{"compound": "chalcopyrite copper gallium diselenide", "space_group": "I-42d, no. 122", "method": "GW (G0W0 from HSE06)", "computed band gap [eV]": 1.29, "expt.": "band gap = 1.7 eV (chalcopyrite, direct)"}
{"compound": "Ca2Pt12Si7", "space_group": "P-3, no. 147", "system": "(10-11) surface", "method": "r2SCAN", "work function [eV]": 4.31}
{"compound": "Ag2CdSiO4", "space_group": "I-4, no. 82", "method": "r2SCAN", "net magnetic moment [μB per atom]": 0.00}
{"compound": "Lu2Co3Ru", "space_group": "P63/mmc", "method": "r2SCAN", "formation energy [eV per atom]": -0.26}
{"compound": "Na2Mn2S3", "space_group": "C2/c, no. 15", "method": "r2SCAN", "formation energy [eV per atom]": -1.25}
{"compound": "Ca3LaCr2Ti2O12", "space_group": "P1, no. 1", "method": "r²SCAN+U", "shear modulus [GPa]": 107, "Young's modulus [GPa]": 269}
{"compound": "orthorhombic silicon disulfide", "space_group": "Ibam, no. 72", "method": "rev-vdW-DF2, from the elastic constants", "longitudinal sound speed of a polycrystal [km/s]": 3.59, "shear sound speed of a polycrystal [km/s]": 1.91, "Debye temperature from the elastic constants [K]": 156}
{"compound": "Zr2NiAl3", "space_group": "R-3m, no. 166", "system": "(01-15) surface, without spin polarization", "method": "PBEsol", "work function [eV]": 3.98}